Calculated properties

Sn1 Ti3 (Pm-3m, cubic) | r2SCAN+rVV10 | CIELAB a* − b* -6.4
B2 yttrium antimonide | r²SCAN | CIELAB a* − b* 1.8